Computed values

Crystal, Space group, System, Method, Remark, Result
"Ir(111)-(2×2)-O (θ = 1/4, fcc sites)", -, "C atom (in C6H5CoO; bonded to O and Co, and to 3 Ir of the surface) of reacted CoCp(CO)2 (split into C6H5CoO (on Ir) and CO (on Ir)), adsorbed at a surface density of 0.98 × 10¹⁴ per cm²", r2SCAN ΔSCF on r2SCAN+rVV10 geometries, "its lab check passed, but had no case like this; other products may be lower", "core-level C 1s binding energy (from the Fermi level, calibrated to one measured line) 285.60 eV"
amorphous InGaZnO4, -, "O atom (bonded to 1 In, 1 Ga and 1 Zn; to 1 In, 1 Ga and 2 Zn without the defect; 1.92 Å from the defect) at interstitial H (charge -1; as a hydroxyl; nearest metals Ga at 2.4 Å, In at 2.5 Å, In at 2.7 Å, In at 2.9 Å and In at 3.1 Å)", r²SCAN, "not checked against measurements; a learned potential made the glass; metals trap two of the electrons, and in HSE06 such forms are almost never as stable as charge +1; includes a lasting rearrangement of the glass; without the cell's charged background, about 0.2 eV higher per unit of positive charge; with the core hole its sign may differ", initial-state O 1s binding-energy shift (relative to its element's mean in the defect-free film) 0.23 eV; initial-state O 1s binding-energy shift (relative to the same atom without the defect) -0.66 eV
reaction HiPr-amd* → iPr-amd* + H* on Co(0001), -, "HiPr-amd: N,N'-diisopropylacetamidine, iPr-amd: N,N'-diisopropylacetamidinate", RPBE//rev-vdW-DF2, not checked against measurements, reaction energy (each species adsorbed separately) -0.56 eV
amorphous InGaZnO_x (In/Ga/Zn molar ratio 2/1/1), -, "O atom (bonded to 2 In and 1 Zn at 1.97 to 2.12 Å), pristine, quenched model 1", LAK on r2SCAN geometries, such values missed their lab check; a learned potential made the glass, quadrupole coupling C_Q of ¹⁷O 5.49 MHz
"SrTiO3 in the perovskite structure with 3 La and 3 Al substituting for Sr and Ti, respectively, per 8 f.u.", -, "P1, one SQS, σij = 0, pseudocubic frame with a ≤ b ≤ c", LDA, the same calculation in PBEsol on the r2SCAN+rVV10 structure missed its lab check, optical permittivity along a 5.51; optical permittivity along b 5.59; optical permittivity along c 5.49
hexagonal zirconium diboride (ZrB2), P6/mmm, "vacancy-assisted Co migration, on the Zr sublattice, in a pair with one Zr vacancy", r²SCAN, not checked against measurements; an upper bound; a lower path may be missing; activation energies built on it missed their lab check, migration barrier (within the (001) plane) 4.38 eV; top of the highest hop in which the guest moves (above the lowest guest-vacancy pair) 1.32 eV
AlN(10-10) slab with a single H adsorbed on every top-layer N and a single NH2 on every top-layer Al, -, "band of the bend of NH bonded to three Al (the highest in wavenumber of 3 such; one mode per cell) at the reacting site after the step N-H* + HfCl4 → N-HfCl3* + HCl, simulation cell of 0.9 nm²", r2SCAN+rVV10, not checked against measurements; noisy force constants; the product may have lower forms, "infrared intensity (per cell, field normal to the surface) 0.3 km/mol"
"Si(OSiH3)2F-OSiH3 + HF2⁻ + NH4⁺ reaction (aqueous, Si-O cleavage, SiO2 cluster model)", -, "extra explicit H2O: 3, etchant: 1 mol/L, preassociated, mechanism: associative", LC-ωPBE-D3(BJ)/SMD//B3LYP-D4, this method missed its lab check, "Gibbs energy of the reactant complex relative to the separated reactants (25 °C) 35.6 kJ/mol; Gibbs energy of the first transition state relative to the separated reactants (Si-F forms, 25 °C) 48.9 kJ/mol; Gibbs energy of the intermediate relative to the separated reactants (adduct, 25 °C) 15.5 kJ/mol; Gibbs energy of the second transition state relative to the separated reactants (Si-O breaks and H transfer, 25 °C) 58.7 kJ/mol; Gibbs energy of the product complex relative to the separated reactants (25 °C) 12.7 kJ/mol"